When monoclinic AgInSe₂O₈ (C2/m) is calculated with DFT-r2SCAN, the V/N is 14.6 Å³/atom.